Simulation summary

BaMg2NiGa (#123) by r²SCAN => total magnetic moment per atom 0.2 μ_B/atom
Mo2AlC (#160) by r²SCAN => D(EF) 0.45 per eV per atom
GdNi3Al9 (#155) by r²SCAN => Gd 5d partial density of states at the Fermi level per eV per Gd atom 0.43, Gd 4f partial density of states at the Fermi level per eV per Gd atom 0.017, Ni 3d partial density of states at the Fermi level per eV per Ni atom 0.16, Al 3p partial density of states at the Fermi level per eV per Al atom 0.13
FePd15Bi4 (#123) by r²SCAN => Fe–Pd nearest-neighbor distance 2.71 Å, nearest-neighbour spacing d(Pd–Pd) 2.71 Å, Pd–Bi nearest-neighbor distance 2.85 Å